DFT results

At the HSE06 hybrid DFT level, YZnSn [P63/mmc] (remark: doubtful: it includes the strain energy of another functional's geometry) shows an energy of formation of -0.70 eV/atom.
According to HSE12s, orthorhombic Nb3VCr2Co2 [#63] has a density of states within about 0.4 eV of the Fermi level of 0.461 states/eV per atom.